Calculated properties

We ran r2SCAN on monoclinic NaSrBO3 (P21/c, #14) and found that its bulk modulus B is 81 GPa.

When Sr3SnS (Pnma) is calculated with r²SCAN+rVV10, the bulk modulus B is 36 GPa.